Simulation summary

F2 Pb1 (Fm-3m, no. 225)
functional: DFT (PBE)
computed minimum direct band gap: 4.493 eV
measured: band gap 5.0 eV (CaF2 type, approximate)

Ge5 Si3 Sn2 (Cm, no. 8), Sb replacing Sn (site 1 of 2), 1/6 substitution
functional: PET-OMat-S (machine-learned potential)
substitutional energy: 0.4 eV

B2 C1 Ni2 Y1 (I4/mmm, no. 139), (100) slab, film 3.5 angstroms in thickness
functional: DFT (PBEsol)
density of states within about 0.2 eV of the Fermi energy: 0.513 states/eV per atom

bcc In, substitutional Pb impurity, 1/32 substitution
functional: DFT (PBEsol)
remark: doubtful
density of states within about 0.4 eV of the Fermi energy: 0.570 states/eV per atom

Pb4 S3 Se1 (Pmmm, no. 47), P replacing Se, 1/4 substitution
functional: SevenNet-l3i5 (machine-learned potential)
substitutional energy: 1.3 eV

Bi1 Sb1 (R3m, no. 160), (11-20) slab, film 11.0 angstroms in thickness
functional: DFT-LDA
mean distance to the closest neighbouring atom: 2.900 Å
separation of the film's two opposite outermost atomic planes: 8.569 Å
shortest interatomic distance: 2.811 Å

Cl2 O2 Ti1 Zn1, Br replacing Cl (next to 2 Ti) in a sheet, 1/8 substitution
functional: SCAN
remark: doubtful
IP: 7.8 eV

Nb2CP MAX phase
functional: DFT (PBEsol)
density of states within about 0.2 eV of the Fermi energy: 0.321 states/eV per atom

B2 FeAl
functional: DFT-LDA
magnetic moment per atom: 0.3 Bohr magnetons per atom

Mg1 Nb2 O9 Pb1 Sr2 (P-3m1, no. 164)
functional: r2SCAN+rVV10
remark: doubtful
directionally averaged hole effective mass (harmonic mean): 1.395 m0

La1 Lu1 O3 (P3m1, no. 156), Sc replacing Lu, 1/6 substitution
functional: DFT (PBE)
substitutional energy: 0.6 eV

NaLiTaNbO6 (R3)
functional: DFT-LDA
cell volume per atom: 11 A^3/atom

N1 Ti1 W1 (P3m1, no. 156)
functional: SevenNet-0 (machine-learned potential)
frequency of the lowest Γ-point optical mode (negative values denote imaginary frequencies): 167.1 1/cm

Al2 S1 Se1, neutral vacant Al site (next to 1 Al and 3 Se) in a sheet, periodic cell with 36 atoms
functional: PBE+D3
total spin moment ms of the cell: 0.995 μ_B
maximum local spin moment: 0.066 μ_B

Al1 In6, slab cut parallel to the (100) plane, ≈12 Å thick, In → Sn substitution at the outermost In sites
functional: DFT (PBE)
work function φ: 4.0 eV

GeSi2N4 (P21/m), (010) surface, 7.4 Å film
functional: DFT (PBE)
electron affinity: 4.8 eV